We ran PBEsol+SOC on TiTa [Cmmm] ([100] axis strained by +2.4%, remaining dimensions unchanged) and found that its density of states within about 0.2 eV of the Fermi level is 1.850 states/eV per atom and its mean Fermi velocity is 3.246 10⁵ m/s.
When TaAsCl [P-6m2] is calculated with PBE+D3(BJ), the density of states within about 0.2 eV of the Fermi level is 0.458 states/eV per atom.
When IrOTe [P3m1] is calculated with WC, the density of states within about 0.2 eV of the Fermi level is 1.020 states/eV per atom and the mean Fermi velocity is 2.433 10⁵ m/s.
We ran GGA-PBE on PtPdGeSi [Pm] and found that its density of states within about 0.2 eV of the Fermi level is 0.247 states/eV per atom.
We ran WC on CoCu [P-6m2] and found that its density of states within about 0.2 eV of the Fermi level is 1.032 states/eV per atom, its mean Fermi velocity is 3.141 10⁵ m/s, its spin polarisation near the Fermi level is -66.56 % and its largest spin moment on one atom is 1.562 μB.
When NbRuIrCo [Pmmm] is calculated with PW91, the density of states within about 0.2 eV of the Fermi level is 0.799 states/eV per atom and the mean Fermi velocity is 4.209 10⁵ m/s.
We ran GGA-PBEsol on a sheet of HfZrTiSe6 (-2.4% biaxial strain in its plane) and found that its density of states within about 0.2 eV of the Fermi level is 0.205 states/eV per atom, its energy relative to the unstrained cell is 11.72 meV/atom and its mean in-plane stress, positive in tension is -2.096 N/m.
We ran SCAN on TiNbGa<sub>2</sub> [Pmmm] ((001) in-plane biaxial strain of -0.75%) and found that its density of states within about 0.2 eV of the Fermi level is 0.431 states/eV per atom, its mean Fermi velocity is 5.264 10⁵ m/s, its energy relative to the unstrained cell is 1.384 meV/atom and its mean in-plane stress, positive in tension is -2.149 GPa.
When Fe<sub>5</sub>CoPtNi [P4/mmm] (uniaxial [010] strain of +1.6%) is calculated with GGA-PBEsol, the density of states within about 0.2 eV of the Fermi level is 1.009 states/eV per atom, the spin polarisation near the Fermi level is -41.42 %, the largest spin moment on one atom is 2.597 μB, the energy relative to the unstrained cell is 0.491 meV/atom and the uniaxial stress, positive in tension is 0.867 GPa.
When Na<sub>4</sub>Zn<sub>2</sub>CS<sub>2</sub> [P4/mmm] is calculated with GGA-PBEsol, the density of states within about 0.2 eV of the Fermi level is 0.296 states/eV per atom.
When TaMoS<sub>3</sub>Se [P3m1] ((0001) in-plane biaxial strain of +1.6%) is calculated with GGA-PBEsol, the density of states within about 0.2 eV of the Fermi level is 0.422 states/eV per atom.
We ran GGA-PBEsol on W<sub>3</sub>Mn<sub>3</sub>B<sub>4</sub> [Amm2] (uniaxial [001] strain of +2%) and found that its density of states within about 0.2 eV of the Fermi level is 0.567 states/eV per atom, its spin polarisation near the Fermi level is 16.37 %, its largest spin moment on one atom is 1.886 μB, its energy relative to the unstrained cell is 4.964 meV/atom and its uniaxial stress, positive in tension is 7.949 GPa.
We ran r²SCAN on Ta2WC3 [P-3m1] and found that its density of states within about 0.2 eV of the Fermi level is 0.363 states/eV per atom.
When δ2-MoN is calculated with optB86b-vdW, the density of states within about 0.2 eV of the Fermi level is 0.471 states/eV per atom and the mean Fermi velocity is 6.890 10⁵ m/s.
We ran GGA-PBE on PdCuSnBi [Pmm2] (on the lattice of AuCuSnBi) and found that its density of states within about 0.2 eV of the Fermi level is 0.514 states/eV per atom.
We ran GGA-PBEsol on MnFe<sub>6</sub>Pt<sub>2</sub>Pd [P4mm] (uniaxial [001] strain of +0.5%) and found that its density of states within about 0.2 eV of the Fermi level is 0.896 states/eV per atom, its spin polarisation near the Fermi level is -15.89 %, its largest spin moment on one atom is 2.885 μB, its energy relative to the unstrained cell is 0.120 meV/atom and its uniaxial stress, positive in tension is 0.626 GPa.
We ran GGA-PBEsol on Ti<sub>2</sub>TaCu<sub>3</sub> [P3m1] and found that its density of states within about 0.2 eV of the Fermi level is 1.070 states/eV per atom.
When Al<sub>3</sub>C<sub>2</sub>F [P-4m2] is calculated with GGA-PBE, the density of states within about 0.2 eV of the Fermi level is 0.138 states/eV per atom.
When SiSn [P3m1] ((0001) in-plane biaxial strain of +1.5%) is calculated with GGA-PBE, the density of states within about 0.2 eV of the Fermi level is 0.149 states/eV per atom, the energy relative to the unstrained cell is 3.577 meV/atom and the mean in-plane stress, positive in tension is 1.395 GPa.
We ran revPBE on PtAu [P-6m2] and found that its density of states within about 0.2 eV of the Fermi level is 0.496 states/eV per atom and its mean Fermi velocity is 7.384 10⁵ m/s.
We ran r²SCAN on Pd<sub>2</sub>GeSi [Pmn2<sub>1</sub>] (uniaxial [001] strain of +0.75%) and found that its density of states within about 0.2 eV of the Fermi level is 0.242 states/eV per atom.
When In<sub>3</sub>GaSbBi<sub>3</sub> [Pmm2] ([100] axis strained by +1%, remaining dimensions unchanged) is calculated with GGA-PBEsol (remark: doubtful), the density of states within about 0.2 eV of the Fermi level is 0.316 states/eV per atom.
We ran LDA on Pd<sub>2</sub>NiSi<sub>6</sub> [Immm] and found that its density of states within about 0.2 eV of the Fermi level is 0.295 states/eV per atom.
When NbSi<sub>2</sub> [Cmcm] is calculated with vdW-DF, the density of states within about 0.2 eV of the Fermi level is 0.437 states/eV per atom.
When L10 PtMn is calculated with GGA-PBEsol (remark: not the ground state), the density of states within about 0.2 eV of the Fermi level is 0.586 states/eV per atom, the mean Fermi velocity is 4.924 10⁵ m/s, the spin polarisation near the Fermi level is -10.32 %, the shear modulus (Hill average) is 77.10 GPa, the Young's modulus (Hill average) is 201.8 GPa and the elastic constant C11 is 270.8 GPa.
When Ta2Hf2CN3 [P-6m2] is calculated with PW91, the density of states within about 0.2 eV of the Fermi level is 0.333 states/eV per atom.
When MoReS<sub>3</sub>Te [P3m1] (external pressure of 1 GPa) is calculated with PBE+D3(BJ), the density of states within about 0.2 eV of the Fermi level is 0.479 states/eV per atom, the spin polarisation near the Fermi level is 7.93 % and the largest spin moment on one atom is 0.309 μB.
When CoAuIn5Sn [P4mm] (at 1.5 GPa) is calculated with r²SCAN, the density of states within about 0.2 eV of the Fermi level is 0.452 states/eV per atom, the spin polarisation near the Fermi level is -14.49 % and the largest spin moment on one atom is 0.970 μB.
When Sr<sub>2</sub>CuO<sub>2</sub>Br<sub>2</sub> [I4/mmm] (uniaxial [001] strain of +2.25%) is calculated with PBE+D3(BJ), the density of states within about 0.2 eV of the Fermi level is 0.125 states/eV per atom and the energy relative to the unstrained cell is 0.289 meV/atom.
We ran r²SCAN on TiTaSeTe<sub>3</sub> [P3m1] and found that its density of states within about 0.2 eV of the Fermi level is 0.621 states/eV per atom.
We ran GGA-PBE on NaLiTe<sub>2</sub> [P6<sub>3</sub>/mmc] ((0001) in-plane biaxial strain of -1.5%) (remark: doubtful) and found that its density of states within about 0.2 eV of the Fermi level is 0.110 states/eV per atom.
When orthorhombic PtSi ([100] axis strained by +1.5%, remaining dimensions unchanged) is calculated with WC, the density of states within about 0.2 eV of the Fermi level is 0.237 states/eV per atom.